First-principles data

| formula | symmetry | system | functional | remark | result |
|---|---|---|---|---|---|
| IrGe4 | P3121 | Y substituting for Ir, 1 in 6 | r2SCAN | - | mean distance between the dopant and its 8 nearest neighbours 3.104 angstrom; relative change in mean atomic volume 4.363 % |
| Cd4Hg2S5Se | P3m1, No. 156 | neutral Ne interstitial defect, cell size N_atoms = 36 | r2SCAN | - | largest displacement of a host atom 0.191 angstrom |
| CuSnBiSe3 | P21/m | - | PBEsol | - | calculated widest band gap in the vicinity of the Fermi level 0.507 eV; calculated occupied-unoccupied gap 0.507 eV |
| Ni2PtS3Te3 | R3, No. 146 | - | rev-vdW-DF2 | - | cell volume per atom 19.3 Å^3/atom |
| Au3Cu2Mg2 | I4mm, No. 107 | - | optB88-vdW | doubtful: it includes the strain energy of another functional's geometry | Au3Mg4–Au3Cu4 mixing energy (I4/mmm endmembers as reference) -41.05 meV/atom |
| AuNbRu (100) | Cmcm, No. 63 | 7.6 Å thick | PBEsol | - | surface formation energy 2.32 J m⁻² |
| LaPt3Al2 | Cmcm | neutral La interstitial, 24-atom cell | r2SCAN | - | density of states N(E) averaged over approximately E_F ± 0.4 eV 0.423 states/eV per atom |
| Al6Co4NiPt | C2/m, No. 12 | - | r2SCAN | - | B_0 181 GPa |